First-principles data

[r²SCAN] CoAgZn6 [P4/mmm]: distance between the nearest cobalt and zinc atoms = 2.64 Å, nearest-neighbour Zn–Zn distance = 2.64 Å, distance between the nearest silver and zinc atoms = 2.65 Å
[r²SCAN] Pd5Pt2Zn4 [C2/m]: distance between the nearest palladium and zinc atoms = 2.59 Å, distance between the nearest platinum and zinc atoms = 2.60 Å
[r²SCAN] LuRhAl [Pnma]: distance between the nearest rhodium and aluminum atoms = 2.55 Å, distance between the nearest lutetium and rhodium atoms = 2.82 Å
[r²SCAN] MgIr4Ga3 [R-3m]: distance between the nearest iridium and gallium atoms = 2.55 Å, distance between the nearest magnesium and iridium atoms = 2.65 Å
[r2SCAN+rVV10] Ca3GeSe4 [Pmm2]: distance between the nearest germanium and selenium atoms = 2.65 Å, distance between the nearest calcium and selenium atoms = 2.92 Å
[r²SCAN] Sc2AgAl [P4/mmm]: distance between the nearest scandium and silver atoms = 2.94 Å, distance between the nearest scandium and aluminum atoms = 2.96 Å
[r²SCAN] TiCo2Cu [Fm-3m]: distance between the nearest cobalt and copper atoms = 2.51 Å, distance between the nearest titanium and cobalt atoms = 2.51 Å
[r²SCAN] LaPd2SnSb [P4/nmm]: distance between the nearest palladium and tin atoms = 2.63 Å, distance between the nearest palladium and antimony atoms = 2.68 Å, distance between the nearest lanthanum and palladium atoms = 3.47 Å
[r²SCAN] Ca3Ga9Ge2 [Immm]: nearest-neighbour Ga–Ga distance = 2.50 Å, distance between the nearest gallium and germanium atoms = 2.62 Å, distance between the nearest calcium and germanium atoms = 3.18 Å, distance between the nearest calcium and gallium atoms = 3.19 Å
[r2SCAN+rVV10] Pb2ScInBr8 [P2/m]: distance between the nearest scandium and bromine atoms = 2.64 Å, distance between the nearest lead and bromine atoms = 2.94 Å, distance between the nearest indium and bromine atoms = 3.13 Å
[r²SCAN] Sr2LaPuO6 [P21/c]: distance between the nearest plutonium and oxygen atoms = 2.13 Å, distance between the nearest lanthanum and oxygen atoms = 2.38 Å, distance between the nearest strontium and oxygen atoms = 2.50 Å
[r2SCAN+rVV10] Tl3LaSm2S6 [C2/m]: distance between the nearest samarium and sulfur atoms = 2.81 Å, distance between the nearest lanthanum and sulfur atoms = 2.88 Å, distance between the nearest thallium and sulfur atoms = 3.20 Å